First-principles data

r²SCAN ΔSCF on r²SCAN+rVV10 geometries gives a surface Cu atom (bonded to H and 9 Cu; level with the adsorbate-free surface's top heavy atom; one of 3 alike) beside reacted SiH3Cl (split into ClH2Si (on Cu) and H (on Cu)) on bare Cu(111) (coverage 1.14 per nm²) (remark: its lab check passed, but had no case like this; other products may be lower) a Cu 2p3/2 core-electron binding energy (CEBE) from E$_F$ on a scale anchored to one measured line of 932.74 eV, a ΔBE(Cu 2p3/2) vs. the substrate peak of -0.06 eV, an initial-state part of BE(Cu 2p3/2) − BE(substrate Cu 2p3/2) of -0.15 eV and a Cu 2p3/2 final-state shift vs. the substrate line of 0.09 eV.